Computed values

crystal; case; theory; remark; bond dissociation energy at 0 K [eV]
gas-phase dissociation SnMe(OMe)2 → SnMe(OMe) + OCH3; -; CCSD(T)//ωB97X-D3(BJ); not checked against measurements; 1.86
gas-phase dissociation Cr(CO)4(SMe2) → Cr(CO)4 + Me2S; -; r²SCAN-D4//ωB97X-D3(BJ); not checked against measurements; 1.62
the gas-phase dissociation Mo(C6H6)(CO) → Mo(C6H6) + CO; -; CCSD(T)//ωB97X-D3(BJ); "not checked against measurements; some of this molecule's thresholds have a large triples correction"; 2.03
gas-phase dissociation IrCp(vtms)(CO) → IrCp(vtms) + CO; vtms: vinyltrimethylsilane; B2GP-PLYP-D3(BJ)//ωB97X-D3(BJ); not checked against measurements; 2.39
the gas-phase dissociation W(CO)5(thf) → W(CO)5 + THF; thf: tetrahydrofuran; PBE0-D3(BJ)//ωB97X-D3(BJ); not checked against measurements; 1.26
gas-phase dissociation SbCl2(NEtMe) → SbCl(NEtMe) + Cl; -; r²SCAN-D4//ωB97X-D3(BJ); not checked against measurements; 3.51
gas-phase dissociation TeMe(NiPr2) → Te(NiPr2) + CH3; -; ωB97M-V//ωB97X-D3(BJ); not checked against measurements; 2.05
the gas-phase dissociation TeCl(OtBu) → TeCl + OtBu; -; r²SCAN-D4//ωB97X-D3(BJ); not checked against measurements; 2.18
gas-phase dissociation Ti(NEt2)4 → Ti(NEt2)3 + NEt2; -; PBE0-D3(BJ)//ωB97X-D3(BJ); not checked against measurements; 3.17
gas-phase dissociation ScH(iPr)2 → Sc(iPr)2 + H; -; PBE0-D3(BJ)//ωB97X-D3(BJ); not checked against measurements; 3.14
gas-phase dissociation SbCl3(PMe3) → SbCl3 + PMe3; -; PBE0-D3(BJ)//ωB97X-D3(BJ); not checked against measurements; 0.82
gas-phase dissociation ZnCl2(OMe2) → ZnCl2 + Me2O; -; CCSD(T)//ωB97X-D3(BJ); not checked against measurements; 0.82